{"formula": "reaction Si₃H₈* → SiH₃SiH₂SiH₂* + H* on Si-terminated CoSi₂(111) precovered with 0.7 iPr-dad per nm²", "case": "1.49 nm² cell, iPr-dad: 1,4-diisopropyl-1,4-diazabutadiene", "xc": "r2SCAN+rVV10//rev-vdW-DF2", "remark": "not checked against measurements; an adsorbed state may be short-lived", "energy change of the surface reaction, each species adsorbed on its own [eV]": -1.34}
{"formula": "hafnium incorporated at one Si lattice site 5.6 Å beneath the ZrSi₂(021) surface (Si-terminated)", "case": "axes c < a < b, Hf relaxes off the site", "xc": "RPBE on rescaled rev-vdW-DF2 geometries", "remark": "the same calculation in rev-vdW-DF2 missed its lab check on pure metals", "ΔE_sub (Hf from Hf(s), Si to Si(s)) [eV]": 1.58}
{"formula": "polar orthorhombic ZrO₂ (No. 29) with 3.12% of the anions replaced by N and 1.56% of the O sites vacant to balance charge", "case": "clamped to the polar phase's (001) plane at +2% biaxial strain, in its own lowest orientation, Zr32O61N2 cell", "xc": "r2SCAN+rVV10", "cell volume per cation [Å3]": 34.73, "mean in-plane stress (tensile positive) [GPa]": 5.7}
{"formula": "InGaZnO₄ (amorphous, low density, 4.75 g/cm³)", "case": "Zn atom (bonded to 4 O; 3.97 Å from the defect) at an O vacancy (charge +2; the missing O was bonded to 2 In and 1 Ga; nearest metals Ga at 2.1 Å, In at 2.3 Å, In at 3.2 Å, In at 3.2 Å and Zn at 4.0 Å)", "xc": "DFT (r2SCAN)", "remark": "such values missed their lab check; a learned potential made the glass; includes a lasting rearrangement of the glass; the sign means little, as η is near 1", "⁶⁷Zn quadrupole coupling C_Q (eQV_zz/h) [MHz]": -22.9, "quadrupole asymmetry parameter η": 0.96}
{"formula": "HfI₃ on the mixed hafnium/nitrogen-terminated HfN (100) surface", "xc": "detailed balance with unit sticking on r2SCAN+rVV10//rev-vdW-DF2", "remark": "the same calculation in rev-vdW-DF2 missed its lab check on binding energies", "log10 k_des(200 °C) in s⁻¹": -35.7, "log10 k_des(300 °C) in s⁻¹": -26.3, "log10 k_des(400 °C) in s⁻¹": -19.8}
{"formula": "SiH₃SiHSiH₃ on C₆H₆-covered C54 TiSi₂(111) (Si-terminated, initially 1.7 C₆H₆/nm²)", "case": "1.82 nm² cell", "xc": "optB88-vdW//rev-vdW-DF2", "remark": "the same calculation in rev-vdW-DF2 missed its lab check on clean surfaces; an adsorbate has partly split; the clean surface's cell may differ in width", "adsorption energy difference from the bare surface (positive if weaker) [eV]": 0.00}
{"formula": "rhombohedral indium monoselenide", "case": "interstitial palladium atom, with the pure elements as reservoirs", "xc": "hybrid DFT (HSE06)", "remark": "a lower state may be missing; a hybrid suits this metal reservoir poorly; not checked against measurements", "formation energy for EF in the middle of the band gap [eV]": -0.07, "favored charge state for the Fermi level at the gap center [e]": 0.00, "E_form at the VBM (q = +1) [eV]": -0.18, "E_form at the VBM (q = 0) [eV]": -0.07}
{"formula": "Zn2SnO4 (P4122) with Ce on 6.25% of the Sn sites (7.7×10²⁰ cm⁻³)", "case": "periodic array of neutral dopants, at the undoped r2SCAN lattice, no spin-orbit coupling", "xc": "DFT (r2SCAN)", "remark": "not checked against measurements", "change in VBM energy due to doping, with the host atom cores as reference [eV]": 0.002, "unfolded spectral weight of the valence band maximum [%]": 98, "VBM weight on Ce [%]": 0.6, "doping-induced conduction band edge shift (aligned at the host cores) [eV]": 0.101, "unfolded weight at the conduction band edge Ec [%]": 94, "Ce character of the CBM [%]": 0.7}
{"formula": "wurtzite Al₀.₆₇Sc₀.₃₃N(0001) capacitor with short-circuited Pt(111) electrodes", "case": "8 cation planes thick, ordered alloy with zigzag chains of the rarer cation, fcc Pt strained to fit the film, abrupt single-domain model, polarized from bottom to top, with one N moved from the film's outermost layer into the electrode at the bottom interface, one per 55 Å², neutral cell, planes counted from the interface that the polarization points away from", "xc": "r2SCAN+rVV10", "remark": "not checked against measurements; an electrode reconstructed", "avg. cation Bader charge, cation plane no. 7 [e]": 2.23, "avg. cation Bader charge, cation plane no. 8 [e]": 2.19}
{"formula": "decomposition of SiH₄* to SiH₃* + H* over Mo(110) in the presence of coadsorbed cyclopentadienyl (Cp) at 2.3 nm⁻²", "case": "1.75 nm² cell", "xc": "RPBE//rev-vdW-DF2", "Ea of the reverse step, with the products adsorbed apart as the reference [eV]": 0.47, "saddle-point energy with respect to the gaseous reactant [eV]": -1.50}
{"formula": "amorphous SiO₂ (4.1 OH/nm²)", "case": "etch step (*O)SiF3 + HF(g) + NH3(g) → *OH + NH3(g) + SiF4(g) (HF breaking the last Si-O back bond, with NH3 as the proton's relay; once the site has reacted with 1 HF), at a site where one Si atom starts bonded to F at 1.56, F at 1.57, F at 1.57, O at 1.59 Å, 1.45 nm² cell", "xc": "RPBE//r2SCAN+rVV10", "remark": "r2SCAN+rVV10 missed its lab check on barriers; a barrierless path may exist; a higher saddle may lie on the way; one patch of a glass that a learned potential made; one site of one small amorphous model; the product is barely a minimum; the saddle covers only a later part of the step; the saddle covers only part of the step; the surface is metastable, as it has a lower form", "backward barrier from the adsorbed product state [eV]": 0.07}
{"formula": "wurtzite GaN", "sg": "P63mc", "case": "interstitial Ru, charge 0, atom: N with 1 Ru at 1.82 Å and 2 Ga at 1.85 to 1.92 Å, 1.8 Å from the defect", "xc": "PBEsol ΔSCF on r2SCAN geometries", "remark": "such values missed their lab check; the ground state's spin is unsure; less sure, as charge may have moved towards the hole", "ΔBE(N 1s) vs. defect-free bulk [eV]": -0.61}
{"formula": "the aqueous cleavage of the Si-N bond of SiF2-NH in the ring SiF2NH(SiH2NH)3 (a cluster model of silicon nitride) by HF", "case": "3 further explicit waters, etchant at 1 mol/L, associative path", "xc": "ωB97M-V/C-PCM//B3LYP-D4", "remark": "this method missed its lab check", "G(INT3, adduct) − G(separated reactants) at 25 °C [kJ/mol]": 11.6, "Gibbs free energy of the fourth intermediate (adduct) relative to the separated reactants at 25 °C [kJ/mol]": 12.6, "ΔG‡ of TS4 measured from the separated reactants at 25 °C (step with 3 H transfers) [kJ/mol]": 36.8, "relative Gibbs energy of intermediate 5 (adduct, 25 °C, separated reactants = 0) [kJ/mol]": -51.7, "ΔG(TS5, Si-N breaking) at 25 °C relative to separated reactants [kJ/mol]": -16.0, "ΔGPC relative to isolated reactants (T = 25 °C) [kJ/mol]": -48.6}
{"formula": "silicon", "case": "defect pair of indium on a lattice site and carbon on a lattice site, charge 0, spin 1/2, about Cs symmetry, nucleus: Si with 4 Si at 2.34 to 2.36 Å, 2.34 Å from the atom with the most spin, mean of 2 alike", "xc": "PBEsol on HSE06 geometries", "remark": "the cell is far too small for this state", "N↑ − N↓ in the atom's Voronoi cell [electrons]": 0.021}
{"formula": "interstitial oxygen in amorphous gallium zinc oxide (Ga:Zn = 1:2)", "case": "at a site where it rests at charge 0 as a peroxide ion, with O bonded to Ga at 1.89 Å, Zn at 1.98 Å, and O bonded to Zn at 1.96 Å, Zn at 1.98 Å", "xc": "hybrid DFT (HSE06)", "remark": "a learned potential made the glass; not checked against measurements, and a related check on crystals missed; one site in one model; includes a lasting rearrangement of the glass", "E(0/2-) - E_VBM [eV]": 1.40}
{"formula": "Ti-for-W substitution in amorphous W₆₄B₂₀N₁₆", "case": "mean over sites", "xc": "DFT (r2SCAN)", "remark": "not checked against measurements; a learned potential made the glass; some hops end in hardly any well; sites were chosen for an easy hop of the host's atom", "migration barrier into a neighboring W vacancy [eV]": 0.45, "vacancy-mechanism activation energy referenced to W self-diffusion, ΔEm − Eb with Eb positive for attraction [eV]": -0.77}
{"formula": "elementary step HCOOH* → HCO* + OH* over Ir(111) in the presence of 2.9 preadsorbed CH₂CHCH₂ species per nm²", "case": "1.03 nm² cell", "xc": "harmonic transition-state theory on rev-vdW-DF2", "remark": "this method missed its lab check on clean surfaces' barriers; any barrier to entering the layer is left out", "common logarithm of the reaction probability per surface collision from the gas phase at 300 °C, layer blocking not included": -2.2}
{"formula": "reaction chd* → cyclo[CH₂CHCHCHCHCH]* + H* on Ru(0001) precovered with 5.9 CH₃ per nm²", "case": "1.02 nm² cell, chd: 1,3-cyclohexadiene", "xc": "rev-vdW-DF2", "dTS(C-H), breaking bond [Å]": 1.50, "magnitude of the imaginary vibrational wavenumber at the saddle point, slab kept rigid [cm⁻¹]": 885, "net atomic Bader charges summed over the adsorbate in the transition state [e]": -0.42, "ZPE correction to the forward barrier [eV]": -0.13}
{"formula": "pristine GaAs(110)", "case": "Cl atom (bonded to Zr, and to Ga of the surface; one of 2 alike) of intact adsorbed ZrCl4, coverage 0.74 per nm²", "xc": "HSE06 ΔSCF on r2SCAN+rVV10 geometries", "remark": "not checked against measurements", "ΔBE(Cl 2p3/2) vs. Cl bonded to Zr in ZrCl₄(g) [eV]": -2.19}
{"formula": "aqueous In-As scission with HF as the etching species (In(OH)₂(H₂O)-AsH₂ cluster for InAs)", "case": "1 further explicit water, etchant at 1 mol/L, a path on which the metal first binds the new group", "xc": "PBE0-D3(BJ)/SMD//B3LYP-D4", "remark": "this method missed its lab check; the change with temperature is unreliable; the metal has fewer neighbors than in many solids, so may react far more easily than its film; the metal may hold too few waters; ωB97M-V's barriers on metals are below measured ones", "log10 of the per-bond transition state theory rate in s⁻¹ at 80 °C in 1 M etchant": -0.9}
{"formula": "bixbyite scandium oxide", "case": "defect pair of nitrogen on the oxygen site and magnesium on the scandium site, charge 0, on the Sc site with 6 O at 2.08 to 2.16 Å, atom: Sc with 1 N at 2.04 Å and 5 O at 2.05 to 2.13 Å, 2.0 Å from the defect", "xc": "DFT (r2SCAN)", "QTAIM atomic charge of Sc in the ground state [e]": 1.98, "defect-induced change in the Bader charge on scandium [e]": -0.09}
{"formula": "clean Si₀.₅Ge₀.₅(100)-p(2×2) with buckled dimers", "case": "Ru atom (in O3Ru; bonded to 3 O, and to Si and 2 Ge of the surface) of reacted RuO4 (split into ORu (on Ge and Si), 2 × O (on Ge and Si) and O (on Si)), coverage 0.82 per nm²", "xc": "r2SCAN on r2SCAN+rVV10 geometries", "remark": "one random arrangement of the alloy; other products may be lower", "Q_Bader of Ru (ground state) [e]": 0.16, "Bader charge of Ru with the core hole (hole charge included) [e]": -0.07, "screening electrons gained by the adsorbate with the core hole (Bader count, which overstates charge transfer)": 1.08}
{"formula": "V_O filled by one H in amorphous In-Si-O, In:Si = 5:1", "case": "Fermi level at the conduction band minimum, against ½O2 and ½H2", "xc": "DFT (r2SCAN)", "remark": "a learned potential made the glass; not checked against measurements; some of its traps are shallow in r2SCAN, and may ionise in a larger cell; at some sites another trap is over 1 eV lower", "root-mean-square deviation of the formation energy from its site average, charge -1 [eV]": 0.68}
{"formula": "reaction Mo((CH3)3CN)2(N(CH3)2)2* → Mo((CH3)3CN)2(CH3NCH2)(N(CH3)2)* + H* on Si-terminated tetragonal MoSi2(112) precovered with 4.8 CH3 per nm²", "case": "1.65 nm² cell", "xc": "rev-vdW-DF2", "remark": "this method missed its lab check on clean surfaces' barriers; the barrier may be too high, as the path starts above the reactants' lowest state; the surface itself rearranges; the layer rearranges into a higher form than its reference, and a lower one may exist", "reaction barrier measured from the adsorbed reactant [eV]": 1.86, "saddle-point energy with respect to the gaseous reactant [eV]": 1.28}